compound; symmetry; functional; directional harmonic mean hole mass ⟨1/mh*⟩⁻¹ [m_e]
Cd2As2O7; P-1; GGA-PBEsol; 1.741